Computed values

Calculations on the W primary knock-on atom (PKA) in tungsten disulfide (2H polytype, bonded to 6 S, 150-atom cell at 0 K, at r2SCAN+rVV10's lattice, kicked about 3° off [-1010], 38° from pointing at a bonded neighbour, on a line that passes 1.5 Å from the S atom 1.9 Å ahead, one trajectory after a recoil of 32.6 eV) with r2SCAN molecular dynamics (remark: may be off, as a trajectory didn't conserve energy well) yield an instantaneous KE of the primary recoil (t = 97.92 fs) of 0.83 eV, an instantaneous KE of the primary recoil (t = 139.74 fs) of 1.18 eV, an instantaneous KE of the primary recoil (t = 208.82 fs) of 0.37 eV, an instantaneous KE of the primary recoil (t = 312.97 fs) of 0.30 eV, an instantaneous KE of the primary recoil (t = 472.44 fs) of 1.16 eV and an instantaneous KE of the primary recoil (t = 706.75 fs) of 0.25 eV.
With r2SCAN molecular dynamics, we obtain for the Si primary knock-on atom (PKA) in disilicon dinitride oxide (sinoite structure, axes c < b < a, bonded to 3 N and 1 O, 200-atom cell at 0 K, kicked along [-0.25 0.69 1], 46° from pointing at a bonded neighbour, on a line that passes 0.5 Å from the O atom 3.3 Å ahead, one trajectory after a recoil of 46.9 eV) an instantaneous KE of the primary recoil (t = 37.13 fs) of 4.58 eV, an instantaneous KE of the primary recoil (t = 54.69 fs) of 1.77 eV, an instantaneous KE of the primary recoil (t = 82.48 fs) of 0.37 eV, an instantaneous KE of the primary recoil (t = 122.83 fs) of 1.13 eV, an instantaneous KE of the primary recoil (t = 184.75 fs) of 2.10 eV and an instantaneous KE of the primary recoil (t = 275.48 fs) of 0.18 eV.
With r2SCAN molecular dynamics, we obtain for the B primary knock-on atom (PKA) in boron nitride (space group F-43m) (bonded to 4 N, 184-atom cell at 0 K, kicked about 3° off [-1-1-1], 68° from pointing at a bonded neighbour, on a line that passes 0.2 Å from the N atom 4.7 Å ahead, one trajectory after a recoil of 61.6 eV) an instantaneous KE of the primary recoil (t = 2.04 fs) of 57.43 eV, an instantaneous KE of the primary recoil (t = 3.07 fs) of 53.99 eV, an instantaneous KE of the primary recoil (t = 4.5 fs) of 48.55 eV, an instantaneous KE of the primary recoil (t = 6.78 fs) of 41.37 eV, an instantaneous KE of the primary recoil (t = 10.09 fs) of 39.00 eV and an instantaneous KE of the primary recoil (t = 15 fs) of 0.44 eV.
Calculations on the Ga primary knock-on atom (PKA) in gallium nitride (space group P63mc) (wurtzite structure, bonded to 4 N, 192-atom cell at 0 K, kicked along [0.91 -0.22 -0.69 -1], 48° from pointing at a bonded neighbour, on a line that passes 0.9 Å from the N atom 4.5 Å ahead, one trajectory after a recoil of 29.7 eV) with r2SCAN molecular dynamics yield an instantaneous KE of the primary recoil (t = 59.61 fs) of 0.82 eV, an instantaneous KE of the primary recoil (t = 87.02 fs) of 0.41 eV, an instantaneous KE of the primary recoil (t = 129.04 fs) of 0.10 eV, an instantaneous KE of the primary recoil (t = 195.19 fs) of 0.11 eV, an instantaneous KE of the primary recoil (t = 291.45 fs) of 0.09 eV and an instantaneous KE of the primary recoil (t = 433.42 fs) of 0.04 eV.